Computed values

crystal & system & method & remark & result \\
\hline
gaseous MoCl2(CO)2 & name: dicarbonyldichloromolybdenum & ωB97X-D3(BJ) & - & ZPVE 0.506 eV; lowest harmonic frequency 63 1/cm; highest normal-mode frequency (harmonic) 2143 1/cm \\
gaseous MnBr2 & name: manganese dibromide & ωB97X-D3(BJ) & - & ZPVE 0.046 eV \\
gaseous PdCp(OH) & name: (cyclopentadienyl)(hydroxo)palladium & ωB97X-D3(BJ) & a ground state's spin is unsure & ZPVE 2.625 eV \\
gaseous PCl2(NHMe) & name: dichloro(methylamino)phosphine & ωB97X-D3(BJ) & - & ZPVE 1.608 eV \\
gaseous CoF(CO)3⁺ & quartet, cation of: tricarbonylfluorocobalt & ωB97X-D3(BJ) & a ground state's spin is unsure & ZPVE 0.663 eV; lowest harmonic frequency 50 1/cm; highest normal-mode frequency (harmonic) 2352 1/cm \\
gaseous HfF3(NH2)⁺ & doublet, cation of: amidotrifluorohafnium & ωB97X-D3(BJ) & - & ZPVE 0.805 eV; lowest harmonic frequency 52 1/cm; highest normal-mode frequency (harmonic) 3506 1/cm \\
gaseous ScBr & name: scandium monobromide & ωB97X-D3(BJ) & a ground state's spin is unsure & ZPVE 0.019 eV; ω_harm 314 1/cm \\
gaseous TiCl3(StBu)⁻ & doublet, anion of: (tert-butanethiolato)trichlorotitanium & ωB97X-D3(BJ) & - & ZPVE 3.481 eV \\
gaseous ZnCl(NEt2)⁺ & doublet, cation of: chloro(diethylamido)zinc & ωB97X-D3(BJ) & - & ZPVE 3.777 eV \\
gaseous PHF2⁻ & doublet, anion of: difluorophosphine & ωB97X-D3(BJ) & the ion is at best metastable & ZPVE 0.301 eV \\
gaseous Mo(CO) & name: carbonylmolybdenum & ωB97X-D3(BJ) & - & ZPVE 0.197 eV \\
gaseous PCl2(NCO) & name: dichloro(isocyanato)phosphine & ωB97X-D3(BJ) & - & ZPVE 0.480 eV; lowest harmonic frequency 11 1/cm; highest normal-mode frequency (harmonic) 2369 1/cm \\
gaseous Ir(O)H2 & name: dihydridooxoiridium & ωB97X-D3(BJ) & - & ZPVE 0.459 eV \\
gaseous TiClBr2⁻ & triplet, anion of: dibromochlorotitanium & ωB97X-D3(BJ) & - & ZPVE 0.068 eV \\
gaseous InMe3(OMe2) & name: (dimethyl ether)trimethylindium & ωB97X-D3(BJ) & - & ZPVE 5.124 eV \\
gaseous Ag(CO)⁻ & singlet, in loosely held pieces, anion of: carbonylsilver & ωB97X-D3(BJ) & - & ZPVE 0.145 eV \\